{"formula": "amorphous Ga-Zn oxide (Ga:Zn = 1:2)", "case": "O atom (bonded to 4 Zn; 2.93 Å from the defect) at an O vacancy (charge +2; the missing O was bonded to 3 Zn; nearest metals Zn at 2.1 Å, Zn at 2.7 Å, Zn at 2.7 Å, Ga at 3.2 Å and Zn at 3.3 Å)", "xc": "r2SCAN", "remark": "such values missed their lab check; a learned potential made the glass; includes a lasting rearrangement of the glass", "¹⁷O NMR quadrupolar coupling parameter C_Q [MHz]": 2.22, "asymmetry parameter of the nuclear quadrupole interaction": 0.66}
{"formula": "bare ZnS(110) of the F4̄3m zinc-blende polymorph", "case": "etch step HF(g) → F (on 1 Zn) + H (on 1 S), with the surface's Zn-S parted (HF splitting its H-F bond, starting over Zn and S), surface unit cell of 1.22 nm²", "xc": "rev-vdW-DF2//r2SCAN+rVV10", "remark": "not checked against measurements; the product is barely a minimum", "E_a,rev [eV]": 0.01}
{"formula": "reaction Co(Me-amd)2(g) + 4 O2(g) → Co(s) + 4 CO2(g) + 4 HCN(g) + 7 H2(g)", "case": "Me-amd: N,N'-dimethylacetamidinate", "xc": "ωB97M(2) with measured sublimation enthalpies", "remark": "the same calculation in ωB97M-V missed its lab check", "enthalpy change of the reaction at 298 K [eV]": -11.77}
{"formula": "Ca adatom on free-standing monolayer 2H-WS2", "xc": "HSE06", "remark": "a shallow level, mostly set by the cell's size; depends on the cell's size; such values missed their lab check", "E(+1/0) - E_VBM [eV]": 1.83, "E_CBM - E(+1/0) [eV]": 0.54, "charge-state transition energy E(+1/0) on the absolute vacuum scale [eV]": -4.29}
{"formula": "V_O defect in the interface region of GeO2 on Ge(110)", "case": "2.0 Å into a-GeO2 from interface 1, 2 Ge neighbors (E_F = E_VBM of Ge, μ set by O2 molecules)", "xc": "r2SCAN", "remark": "one site in one model; not checked against measurements", "defect formation energy in charge state 0 [eV]": 2.85}
{"formula": "Ga2O3 in non-crystalline form", "case": "one Ne atom, lowest-energy solute site in one amorphous cell, centred 2.28 Å from the nearest atom of the solute-free host, minimum solute–host separation r(Ne–O) = 2.46 Å", "xc": "r2SCAN on r2SCAN+rVV10 geometries", "remark": "not checked against measurements; a learned potential made the glass; bonds of the glass change", "binding energy of the dissolved species in the host (free gas as zero, negative if bound) [eV]": 0.50}
{"formula": "gallium aluminum nitride (GaAl7N8)", "sg": "Cm", "case": "Mn_i defect, ordered alloy, under the most favorable growth conditions for the defect, Δμ_Mn = -0.39 eV relative to the elemental phase", "xc": "r2SCAN with HSE06 band edges", "remark": "a lower state may be missing; an unsure finite-size correction; not checked against measurements", "formation energy E_f of the defect with charge +4 for a Fermi level at the top of the valence band [eV]": -0.29, "formation energy E_f of the defect with charge +3 for a Fermi level at the top of the valence band [eV]": 0.19}
{"formula": "Hf0.5Zr0.5O2 + 12.5 at.% Sc (cation basis), orthorhombic Pbca, antipolar, with 3.12% of O sites empty to balance the dopant charge", "case": "polar-phase (111) in-plane lattice, ε_∥ = 0%, this phase in its lowest-energy epitaxial orientation, single quasirandom Hf14Zr14Sc4O62 supercell", "xc": "r2SCAN", "remark": "not checked against measurements", "film energy relative to the polar orthorhombic phase (Pca2_1) film [meV per formula unit]": -5.6}
{"formula": "cyclo[CCCHCHCH] adsorbed on Ir(100)", "xc": "rev-vdW-DF2", "net QTAIM charge on the adsorbate [e]": -0.41, "change in work function due to adsorption of one adsorbate per 1.19 nm² [eV]": -0.71, "maximum harmonic vibrational wavenumber of the adsorbate [cm^-1]": 3119}
{"formula": "polar orthorhombic (Pca21) Hf0.5Zr0.5O2 with Be on 3.12% of the cation sites and compensating vacancies on 1.56% of the O sites", "case": "(111) film at 0% biaxial strain, one quasi-random Zr16Hf15BeO63 cell, uniform polarization reversal with the polar and spacer layers swapping roles", "xc": "HSE06 on r2SCAN+rVV10 geometries", "computed VBM–CBM gap (at the transition state) [eV]": 5.7}
{"formula": "NiCl2* dissociation into NiCl* and Cl* on Si-terminated NiSi2(111) with 6.1 preadsorbed I atoms per nm²", "case": "1.15 nm² surface supercell", "xc": "harmonic transition-state theory on optB88-vdW//rev-vdW-DF2", "remark": "the same calculation in rev-vdW-DF2 missed its lab check on clean surfaces' barriers; an adsorbed state may be short-lived; further bonds break past the saddle", "common logarithm of the rate constant of the back reaction in s⁻¹ per site, at 300 °C and unit coverages": 9.1}
{"formula": "gas-phase oxygen transfer NbHCp2 + N2O → NbH(O)Cp2 + N2", "xc": "r2SCAN-D4//ωB97X-D3(BJ)", "remark": "the same calculation in ωB97M-V missed its lab check on activation energies; a far lower saddle may exist", "activation enthalpy ΔH‡ at 298 K for the triplet pathway from isolated reactants [kJ mol⁻¹]": -39.4}
{"formula": "Ru(PF3)2 adsorbed on Ru/Si-terminated CsCl-type RuSi(110) precovered with 14.4 Si per nm²", "case": "0.97 nm² cell", "xc": "optB88-vdW//rev-vdW-DF2", "remark": "the same calculation in rev-vdW-DF2 missed its lab check on clean surfaces; the surface itself rearranges; the layer rearranges into a higher form than its reference, and a lower one may exist", "formation energy (reference phases: Ru(s), HF(g), PH3(g), H2(g)) [eV]": -6.10, "shift in adsorption energy vs. the clean surface (positive if weaker) [eV]": -1.26}
{"formula": "a bilayer of ZrSSe (Se-Zr-S from the bottom) on ZrSSe (S-Zr-Se from the bottom) in AbC AbC stacking", "case": "sites lettered from the bottom, anions in capitals", "xc": "r2SCAN+rVV10", "remark": "not checked against measurements", "d_int (distance between the layers' facing atomic planes) [angstrom]": 3.082, "in-plane rigid-layer mode frequency [cm^-1]": 19.1, "interlayer breathing mode frequency in the rigid-layer approximation [cm^-1]": 34.9}
{"formula": "clean Si(001)-(2×1) surface", "case": "gain peak (mostly the symmetric Ge-H stretch of GeH2 bonded to two Ge) in the infrared difference spectrum (after less before, reacting groups only, field normal to the surface, 20 cm-1 line width) of the step Ge2H6(g) → Ge2H5* + H* (at neighbouring atoms of two dimers in one row (bare Si and bare Ge)), 2.4 nm² supercell", "xc": "r2SCAN+rVV10", "remark": "not checked against measurements; the product may have lower forms", "IR intensity increase ΔI per cell, as one line of the same peak height [km/mol]": 31}
{"formula": "hydroxylated (001) surface of monoclinic HfO2 with 7.6 bridging OH groups per nm²", "case": "O atom (in C7H12HfNO; bonded to H and Hf, and to Hf of the surface) of the adsorbed product of the step O-Hf(C5H5)(NMe2)2* + H2O → O-Hf(C5H5)(NMe2)(OH)* + HNMe2 (earlier: HfCp(NMe2)3 binds at O-H and loses NMe2 as HNMe2), areal coverage of 0.95 per square nanometer", "xc": "r2SCAN+rVV10", "remark": "the product may have lower forms", "d(O–H) [angstrom]": 0.96, "d(O–Hf) [angstrom]": 2.15, "O–Hf bond length to the surface [angstrom]": 2.25, "vertical distance above the highest heavy atom of the adsorbate-free surface [angstrom]": 0.8}
{"formula": "interstitial O near the interface of amorphous HfO2 on monolayer WSe2", "case": "0.2 Å into the monolayer WSe2 from interface 1, bonded to 1 Hf + 1 Se at charge 0, bonded to 3 Hf at charge -2", "xc": "HISS", "remark": "one site in one model; shallow levels aren't counted; the defect moves or rebonds away from this site; its depth differs with its charge", "ground-state charge for an electron chemical potential at the VBM of monolayer WSe2 [e]": 0.00, "energetically favored charge state for a Fermi energy at the bottom of the conduction band of single-layer WSe2 [e]": -2}
{"formula": "4H polytype SiC(11-20), adsorbed O coverage 22.4 nm⁻² on the initially clean surface", "case": "reaction 1/2 O2(g) → O(surface), surface unit cell of 1.07 nm²", "xc": "r2SCAN+rVV10", "remark": "this method missed its lab check on metals; a lower structure may exist; a rebuilt layer, which a real surface needn't reach", "integral reaction energy at this coverage, averaged from zero coverage [eV]": -3.64, "coverage-averaged reaction energy, 14.9 nm⁻² → this coverage [eV]": -2.96}
{"formula": "bare Al(111)", "case": "band of the antisymmetric C-H stretch of CH3 bonded to N (mixed with the symmetric C-H stretch of CH3 bonded to N; the lower in wavenumber of 2 such; 6 modes per cell) at the reacting site after the step Hf(NMe2)4 → Hf(NMe2)3* + NMe2*, 1.1 nm² cell", "xc": "r2SCAN+rVV10", "remark": "not checked against measurements; the product may have lower forms", "out-of-plane IR intensity per cell [km/mol]": 65}
{"formula": "β-Si3N4(0001) surface terminated with 6.0 NH2 and 6.0 NH per nm²", "case": "band of the wag of NH2 bonded to Hf (mixed with the torsion of NH2 bonded to Hf; the lower in wavenumber of 2 such; one mode per cell) at the reacting site after the step N-Hf(NH2)(NMe2)2* + NH3 → N-Hf(NH2)2(NMe2)* + HNMe2 (earlier: Hf(NMe2)4 binds at N-H and loses NMe2 as HNMe2, then NH3 replaces the grafted group's NMe2 with NH2, releasing HNMe2), 1.5 nm² supercell", "xc": "r2SCAN+rVV10", "remark": "the product may have lower forms; less sure, as it couples to atoms that were held", "relative contribution of the named vibration to the band [%]": 57}
{"formula": "amorphous In-Ga-Zn oxide (In:Ga:Zn = 1:3:6)", "case": "Ga atom (bonded to 4 O; 2.82 Å from the defect) at interstitial H (charge +1; as a hydroxyl; nearest metals Zn at 2.4 Å, Zn at 2.4 Å, Zn at 2.5 Å, In at 2.8 Å and Ga at 2.8 Å)", "xc": "r2SCAN", "remark": "not checked against measurements; a learned potential made the glass; includes a lasting rearrangement of the glass; without the cell's charged background, about 0.2 eV higher per unit of positive charge; with the core hole its sign may differ", "Ga 1s BE shift (initial state only) vs. mean Ga BE of the defect-free film [eV]": -0.21, "initial-state ΔBE(Ga 1s) vs. the same atom without the defect [eV]": 0.00}
{"formula": "interstitial N in the Mo(100) subsurface", "case": "1.3 × 10¹⁴ N atoms/cm², most stable position down to a depth of 2.15 Å", "xc": "rev-vdW-DF2", "remark": "this method missed its lab check on pure metals; run without spin, though it may be magnetic", "absorption energy of N relative to NH3(g) − 3/2 H2(g) (negative = exothermic) [eV]": 0.38}
{"formula": "gaseous Ni(acac)2", "case": "name: bis(acetylacetonato)nickel", "xc": "G0W0@ωB97X-D3(BJ)//ωB97X-D3(BJ)", "remark": "not checked against measurements; a ground state's spin is unsure; spin-contaminated", "vertical ionization energy from occupied level 7 (counted from the HOMO, degenerate levels as one) [eV]": 10.0, "vertical ionization energy from occupied level 8 (counted from the HOMO, degenerate levels as one) [eV]": 10.4, "vertical ionization energy from occupied level 9 (counted from the HOMO, degenerate levels as one) [eV]": 10.8, "vertical ionization energy from occupied level 10 (counted from the HOMO, degenerate levels as one) [eV]": 11.9, "vertical ionization energy from occupied level 11 (counted from the HOMO, degenerate levels as one) [eV]": 12.1, "vertical ionization energy from occupied level 12 (counted from the HOMO, degenerate levels as one) [eV]": 12.6}
{"formula": "the aqueous cleavage of the Si-N bond of Si(NHSiH3)(OH)2-NHSiH3 (a cluster model of silicon nitride) by HF with H3PO4", "case": "3 further explicit waters, etchant at 1 mol/L, its parts already together, associative path", "xc": "ωB97M-V/SMD//B3LYP-D4", "remark": "this method missed its lab check; ωB97M-V's Si-N barriers are far below those from measured etch rates", "ΔG‡ at 25 °C (maximum rise in G from the reactants or any prior minimum) [kJ mol⁻¹]": 38.5, "log₁₀(k_TST/s⁻¹) per bond (25 °C, [preassociated etchant] = 1 M)": 6.0}